Computed values

- PdHfSc2 [P4/mmm]: r2SCAN meta-GGA interband contribution to ε2 at 3 eV 8.7, interband contribution to ε2 at 5 eV 9.7
- HfTlCsCl6 [P-31c]: r²SCAN+rVV10 formation energy per atom -2.04 eV atom⁻¹